Computed values

Crystal & Space group & Theory & Result \\
\hline
Ag4MgO6 & R-3m & r2SCAN shifted to the HSE06 gap & index of refraction at 589 nm for light polarized perpendicular to the c-axis 2.28; refractive index at 589 nm for light polarized along c 1.90 \\
NaLiGe2Cl6 & R3 & r2SCAN+rVV10 & ΔEf -1.40 eV per atom \\
Ba2Mg4ZnGa3 & P-4m2 & r2SCAN & reflectivity for light of wavelength 450 nm 51 %; reflectivity for light of wavelength 550 nm 47 %; reflectivity for light of wavelength 633 nm 48 %; reflectivity for light of wavelength 650 nm 51 % \\
Ba4CdRe2O12 & R3m & r2SCAN & density-of-states mass of conduction electrons 6.6 m₀; Nc at room temperature 4.2e+20 cm^-3; energy of the next conduction band above the lowest one 0.04 eV; hole eff. mass 8.0 m₀; hole DOS mass mdh 15 m₀; hole effective density of states (Nv) at room temperature 1.4e+21 cm^-3 \\
Ba2Sr6RhAu & Fm-3m & r2SCAN & Drude plasma frequency 2.44 eV; vF,rms 4.39 ×10⁵ m/s; product of resistivity and mean free path 37.6 ×10⁻¹⁶ Ω m²; transport spin polarisation -21 % \\
C6H8BrN & Pnma & r2SCAN+rVV10 & average electron effective mass 8.00 m₀ \\
Cs2LiCu3F12 & R-3m & r2SCAN & mean Bader charge on cesium atoms 0.95 e; mean Bader charge on lithium atoms 0.92 e; mean Bader charge on copper atoms 1.76 e; mean Bader charge on fluorine atoms -0.68 e \\
Ca3Cu2O4Br2 & I4/mmm & r2SCAN+rVV10 shifted to the HSE06 gap & index of refraction at 589 nm for light polarized perpendicular to the c-axis 2.43; refractive index at 589 nm for light polarized along c 1.92 \\
Sc3Ir4P4 & Immm & r2SCAN & ΔEf -1.12 eV per atom \\
Ca2Pd3Si2 & C2/m & r2SCAN & resistivity–mean free path product along the worst axis 189 ×10⁻¹⁶ Ω m² \\
BaPt2In2 & I4/mmm & r2SCAN & L* 74; CIELAB a* 10; CIE b* -1; C* 10 \\
LaNiF7 & P21/c & r2SCAN+U & shortest Ni–F distance 1.77 Å; shortest La–F distance 2.30 Å \\
Cs2Cu3AcF12 & R-3m & r2SCAN & 5f-projected electron count per Ac site in the occupied bands 0.4; centroid of the occupied Ac 5f PDOS (EF = 0) -4.36 eV; 2p-projected electron count per F site in the occupied bands 5.6; centroid of the occupied F 2p PDOS (EF = 0) -4.00 eV \\
AuInTe2 & Pbcn & r2SCAN+rVV10 & tellurium 5s band centre (filled states only, valence band top at zero) -10.77 eV; 5p-projected electron count per Te site in the occupied bands 4.3; tellurium 5p band centre (filled states only, valence band top at zero) -2.34 eV \\
NaAlH3BP2O10 & C2/c & r2SCAN shifted to the HSE06 gap & energy at which direct absorption first reaches 1 per micrometre 8.72 eV; calculated energy difference ΔE (absorption onset minus band gap) 0.70 eV; energy at which direct absorption first reaches 10 per micrometre 9.60 eV; direct absorption coefficient at 589 nm 0.00 per μm; ideal solar cell efficiency η (thickness L = 0.5 μm, direct absorption) 0.0 % \\
K2LiAsS4 & Fddd & r2SCAN+rVV10 & average electron effective mass 1.70 m₀ \\